First-principles data

Task: estimate the r²SCAN on HSE06 geometries result for an aluminum-on-silicon substitution paired with a germanium-on-silicon substitution in α-quartz silicon dioxide [P3_221, no. 154] (charge 0, spin 1/2, about C1 symmetry, nucleus: O with 1 Si at 1.59 Å and 1 Al at 1.69 Å, 2.72 Å from the atom with the most spin) (remark: HSE06, which gave the structure, may spread the hole too far).
Answer: ¹⁷O CQ -2.92 MHz and net unpaired spin inside the atomic Voronoi polyhedron 0.088 electrons

Q: What does r²SCAN-D4//ωB97X-D3(BJ) give for the gas-phase dissociative ionization e⁻ + WCl5(OH) → WCl4(OH) + Cl⁺ + 2 e⁻ (remark: not checked against measurements)?
A: The thermochemical reaction threshold ΔE(0 K) is 15.46 eV.

Q: What does r²SCAN+rVV10 give for Ba-doped polar orthorhombic Hf0.5Zr0.5O2 (Pca2₁) with Ba on 6.25% of cation sites and charge-compensating vacancies on 3.12% of O sites (stress-free, one quasi-random Hf15Zr15Ba2O62 cell)?
A: The ⟨ε^S⟩, static relative permittivity is 23.5, the static k value along the long a-axis at fixed strain is 21.2, the κ along b (static, fixed strain) is 23.4 and the static dielectric constant along the polar c axis at fixed strain is 25.9.

Task: estimate the r²SCAN+rVV10//rev-vdW-DF2 result for the reaction RuO(dmpd)* → RuO* + dmpd* on Ru(10-11) (dmpd: 2,4-dimethylpentadienyl) (remark: this method puts whole depositions too far uphill).
Answer: reaction energy with each species adsorbed separately -0.37 eV